DFT results

a (010)-oriented TiNiSi-type MnCoGe surface (5.6 Å film) was studied in HSEsol, where its WF equals 4.53 eV. The neutral Pt_Pd defect (site 2 of 2) in Ba8Pt2Pd3 in #12 (26-atom cell, from the pure elements) was studied in HSE06 hybrid DFT (remark: doubtful: it includes the strain energy of another functional's geometry), where its E_form equals -0.52 eV.